With r²SCAN, we obtain for MoNiP (space group P6̄2m, hexagonal) a ratio of the second-greatest to the greatest of the three principal plasma energies of 0.97, a share of sunlight that a flat surface absorbs of 46 %, a transmittance of daylight through a film 200 nm thick of 0.00 %, a plasmonic quality −ε1/ε2 at 555 nm of 0.00, a reflectance at 555 nm of 49 % and a contrast of the reflectance between polarisations at 555 nm of 6 points. With r²SCAN, we obtain for Bi₄Sb₃Te (space group Pm, monoclinic) a ratio of the second-greatest to the greatest of the three principal plasma energies of 0.79, a share of sunlight that a flat surface absorbs of 13 %, a plasmonic quality −ε1/ε2 at 1550 nm of 0.00, a reflectance at 1550 nm of 78 % and a contrast of the reflectance between polarisations at 1550 nm of 11 points. Calculations on Sr₂Pt₂In (space group C2/c, monoclinic) with r²SCAN yield a ratio of the second-greatest to the greatest of the three principal plasma energies of 0.75, a share of sunlight that a flat surface absorbs of 44 %, a transmittance of daylight through a film 10 nm thick of 31 %, a plasmonic quality −ε1/ε2 at 633 nm of 0.17, a reflectance at 633 nm of 55 % and a contrast of the reflectance between polarisations at 633 nm of 20 points. With r²SCAN, we obtain for ZrTaSb (space group Pnma, orthorhombic) a ratio of the second-greatest to the greatest of the three principal plasma energies of 0.97, a share of sunlight that a flat surface absorbs of 44 %, a transmittance of daylight through a film 10 nm thick of 23 %, a plasmonic quality −ε1/ε2 at 633 nm of 0.00, a reflectance at 633 nm of 54 % and a contrast of the reflectance between polarisations at 633 nm of 5 points. Calculations on Pd₆Se (space group Pnma, orthorhombic) with r2SCAN+rVV10 yield a ratio of the second-greatest to the greatest of the three principal plasma energies of 0.99, a share of sunlight that a flat surface absorbs of 39 %, a transmittance of daylight through a film 10 nm thick of 22 %, a plasmonic quality −ε1/ε2 at 633 nm of 0.12, a reflectance at 633 nm of 58 % and a contrast of the reflectance between polarisations at 633 nm of 3 points. With r²SCAN, we obtain for C15b HfNi₅ a ratio of the second-greatest to the greatest of the three principal plasma energies of 1, a share of sunlight that a flat surface absorbs of 35 %, a transmittance of daylight through a film 10 nm thick of 23 %, a plasmonic quality −ε1/ε2 at 250 nm of 0.10, a reflectance at 250 nm of 43 % and a contrast of the reflectance between polarisations at 250 nm of 0 points. Calculations on AlTa₃N₄ (space group Pm3̄m, cubic) with r²SCAN yield a ratio of the second-greatest to the greatest of the three principal plasma energies of 1, a share of sunlight that a flat surface absorbs of 10 %, a transmittance of daylight through a film 10 nm thick of 37 %, a plasmonic quality −ε1/ε2 at 633 nm of 5.06, a reflectance at 633 nm of 93 % and a contrast of the reflectance between polarisations at 633 nm of 0 points. Calculations on AlZr6N4 (space group Cmcm) with r2SCAN+rVV10 yield a ratio of the second-greatest to the greatest of the three principal plasma energies of 0.66, a share of sunlight that a flat surface absorbs of 43 %, a transmittance of daylight through a film 10 nm thick of 30 %, a plasmonic quality −ε1/ε2 at 633 nm of 0.25, a reflectance at 633 nm of 56 % and a contrast of the reflectance between polarisations at 633 nm of 2 points. With r²SCAN, we obtain for AcCu₂Al₅ (space group Immm, orthorhombic) a ratio of the second-greatest to the greatest of the three principal plasma energies of 0.86, a share of sunlight that a flat surface absorbs of 37 %, a transmittance of daylight through a film 200 nm thick of 0.00 %, a plasmonic quality −ε1/ε2 at 555 nm of 0.08, a reflectance at 555 nm of 64 % and a contrast of the reflectance between polarisations at 555 nm of 4 points. With r2SCAN+rVV10, we obtain for LiSb₄Te₇ (space group P3̄m1, trigonal) a ratio of the second-greatest to the greatest of the three principal plasma energies of 1, a share of sunlight that a flat surface absorbs of 43 %, a transmittance of daylight through a film 10 nm thick of 10 %, a plasmonic quality −ε1/ε2 at 633 nm of 0.00, a reflectance at 633 nm of 61 % and a contrast of the reflectance between polarisations at 633 nm of 0 points. Calculations on Cu₂TiTe₃ (space group C2/m, monoclinic) (wavelength: 850, thickness: 10) with r2SCAN+rVV10 (remark: only rough, in a semimetal) yield a ratio of the second-greatest to the greatest of the three principal plasma energies of 0.40. Calculations on Rh₃Te₈ (space group R3̄, rhombohedral) with r²SCAN yield a ratio of the second-greatest to the greatest of the three principal plasma energies of 1, a share of sunlight that a flat surface absorbs of 50 %, a transmittance of daylight through a film 200 nm thick of 0.00 %, a plasmonic quality −ε1/ε2 at 555 nm of 0.00, a reflectance at 555 nm of 49 % and a contrast of the reflectance between polarisations at 555 nm of 8 points.